crystal & symmetry & system & method & isomer shift against Ru metal (Ru) [mm/s] & quadrupole coupling (Ru) [mm/s] & field gradient Vzz (Ru) [×10²¹ V/m²] & field gradient's asymmetry (Ru) \\
\hline
RuRh8 & #139 & 99Ru Mössbauer resonance & r2SCAN meta-GGA & -0.04 & -0.02 & -0.27 & 0.00 \\